orthorhombic diindium trisulfide (In₂S₃) (space group Imm2), +2% uniaxial strain along [100] | HSE06 hybrid DFT | calculated Eg^dir: 1.943 eV [measured: unstrained In2S3 (β, I41/amd): smallest direct gap 2.0 eV (300 K, optical)]
orthorhombic MoAl₂ (space group Pmmn) | r2SCAN+rVV10 | average volume per atom: 15.2 Å3/atom
HfTi2GeO8 (space group Cmmm) | HSE03 | calculated band gap: 3.22 eV
B3P2Sb (space group P3m1), -0.5% biaxial strain in the (0001) plane | DFT-LDA | calculated Eg^dir: 1.667 eV
monoclinic AsSeBr (space group P2₁/m) | r2SCAN meta-GGA (remark: doubtful: it includes the strain energy of another functional's geometry) | formation energy from the elements: -0.35 eV atom⁻¹
monoclinic Ta₃NbPt (space group Cm) | PET-OMat-S (machine-learned potential) | arithmetic mean of the Voigt and Reuss shear moduli: 59.90 GPa | isotropic Young's modulus in the Voigt–Reuss–Hill (VRH) scheme: 163.2 GPa | ω_max(Γ) of the simulation cell: 198.8 cm⁻¹ | mixing energy relative to Nb₄Pt and Ta₄Pt in the C2/m structure: 5.243 meV per atom | Poisson's ratio (Hill): 0.363 | polycrystalline longitudinal elastic wave velocity vl: 4.208 km s⁻¹
hexagonal SrCuSn (space group P6₃/mmc) | BEEF-vdW | average volume per atom: 28.4 Å3/atom
tetragonal BaLaCuSe₄ (space group I4mm) | DFT (PBEsol) (remark: without LO-TO splitting) | top zone-centre optical mode: 208 cm⁻¹
ZnO (space group F-43m), +1.2% uniaxial strain along [001] | DFT (PBEsol) | ΔE vs. the undeformed cell: 0.279 meV per atom | axial stress under uniaxial loading (tensile positive): 0.682 GPa
Hg7S2Se3Te2 (space group R3m), on the lattice of Cd7S2Se3Te2 | r2SCAN meta-GGA | lowest optical phonon frequency at Γ (imaginary shown as negative): 10.77 cm⁻¹
L12 Ni₃Fe, +2.4% biaxial strain in the (001) plane, other dimensions held | EAM (force field) | lowest optical phonon frequency at Γ (imaginary shown as negative): 176.0 cm⁻¹
Zr2GeC (space group R3m) | r2SCAN meta-GGA | calculated band gap: 0.00 eV
orthorhombic Au₂Cd (space group Immm) | BEEF-vdW | lowest optical phonon frequency at Γ (imaginary shown as negative): 57.94 cm⁻¹
Sc3Rh2Pt (space group P4/mmm) | HSE06 hybrid DFT (remark: doubtful) | mean density of states in a window of roughly ±0.2 eV centred on EF: 0.402 states/eV per atom
AsP5 (space group Cm) | r2SCAN+D3(BJ) | calculated band gap: 0.37 eV
rhombohedral TaNb₄ (space group R3̄m) | DFT (PBEsol) | average volume per atom: 17.6 Å3/atom